A neutral missing Se atom (next to 3 Mg and 1 Zn) in MgSe₂Zn (P3m1) (36-atom cell, from the pure elements) was studied in SevenNet-0 (machine-learned potential), where its defect formation enthalpy ΔHf equals 3.95 eV.
Within r²SCAN+rVV10, the (112̄0) surface of AsIn₅P₂Sb₂ (R3m) (6.5 Å film) (remark: doubtful: it includes the strain energy of another functional's geometry) is found to have a surface energy per unit area of 0.64 J m⁻².
The (001) surface of CrB-type CaSi (Cmcm) (15.6 Å film) was studied in r2SCAN (remark: doubtful: it includes the strain energy of another functional's geometry), where its surface energy per unit area equals 0.76 J m⁻².
AgAu₂Sn₃ (P6̄m2) was studied in MACE-MPA-0 (machine-learned potential), where its incompressibility equals 63 GPa.
Within PBE, the (100) surface of TiNbO4 (Cmmm) (9.9 Å film) is found to have a density of states within about 0.2 eV of the Fermi energy of 0.417 states/eV per atom.
Tl3Pb (P63/mmc) was studied in rev-vdW-DF2, where its density of states within about 0.2 eV of the Fermi energy equals 0.479 states/eV per atom.
Within PBE, CuPt-ordered As₂GaIn (R3m) (under +0.8% of biaxial strain in the (0001) plane ({111} on the underlying cubic axes)) is found to have a unit-cell parameter a of 4.257 Å and a cell length c of 20.66 Å.
The (101̄0) surface of HfN₃Zr₂ (P3̄m1) (8.3 Å film) was studied in PBEsol, where its density of states within about 0.2 eV of the Fermi energy equals 0.510 states/eV per atom.
Within PBEsol, a neutral missing As atom (site 2 of 4) in As₂In₃Sb (P3m1) (36-atom cell, from the pure elements) is found to have a defect formation enthalpy ΔHf of 2.41 eV.
Within rev-vdW-DF2, Bi substituting for Sn in SnGeSeTe (Pmn21) (under -3% of biaxial strain in the (010) plane (on the ordered crystal's own axes), 25% Bi) is found to have a unit-cell parameter a of 4.076 Å, a cell length c of 4.337 Å, a mean distance between the dopant and its 5 nearest neighbours of 2.985 Å and a volume change per atom of -0.918 %.
The (010) surface of Mo₃N₂W (Imm2) (4.2 Å film) was studied in PBE, where its mean NN distance equals 2.102 Å, its separation of the film's two opposite outermost atomic planes equals 2.532 Å and its shortest interatomic distance d_min equals 2.088 Å.
Neutral antisite W on the Mo sublattice (site 3 of 3) in Mo₃S₅Se₃W (P3m1) (36-atom cell) was studied in PBE+D3(BJ), where its theoretical largest Eg near the Fermi energy equals 0.589 eV and its theoretical HOMO-LUMO energy gap ΔEHL equals 0.589 eV.